Formula & Symmetry & Case & Functional & Remark & Result \\
\hline
bare ruthenium(0001) & - & reaction C2H5S* → C2H4 + SH* at a full inhibitor layer of ethanethiol (bound by EtSH → C2H5S* + ½ H2; 6.3 per nm²), 1.57 nm² of surface per supercell & transition-state theory on optB88-vdW//r2SCAN+rVV10 & r2SCAN+rVV10 missed its lab check on layers' densities and losses; a higher saddle may lie on the way; the loss may only thin the layer; the path was followed in a higher electronic state; the saddle covers only part of the step; with estimated vibrations & log10 of the net turnover frequency in s⁻¹ at 150 °C, neglecting competing reactions -5.0; log10 of the net turnover frequency in s⁻¹ at 250 °C, neglecting competing reactions -1.5; log10 of the net turnover frequency in s⁻¹ at 350 °C, neglecting competing reactions 0.8; log10 of the net turnover frequency in s⁻¹ at 450 °C, neglecting competing reactions 2.5 \\
product complex for the gas-phase ligand-exchange reaction MoF6 + AlH(CH3)2 → MoHF5 + Al(CH3)2F & - & multiplicity: singlet & PBE0-D3(BJ)//ωB97X-D3(BJ) & not checked against measurements & enthalpy relative to the separated reactants at 298 K -202.5 kJ mol⁻¹ \\
Ir(111), with a quarter layer of O in fcc hollows (2×2) & - & reaction Ru(EtCp)2 → C14H17Ru* + H* (dissociative adsorption), slab model with a 1.02 nm² lateral cell & r2SCAN+rVV10 & this method missed its lab check on barriers; a higher saddle may lie on the way & E_a (relative to the adsorbed state) 1.02 eV; ΔE_TS with reactants at infinite separation as reference -0.68 eV; reverse activation barrier E_a(rev) 0.29 eV; max(E_j − E_i) over all states i and later states j of the reaction path 1.02 eV \\
YPdGe & Imm2 & r2SCAN structure, axes a < c < b & r2SCAN+SOC & - & Fermi velocity averaged over the Fermi surface 4.89 ×10⁵ m/s \\